## Al5P3As2 (space group R3m), (11-20) surface, 5.9 Å film
r2SCAN meta-GGA results
computed band gap: 0.56 eV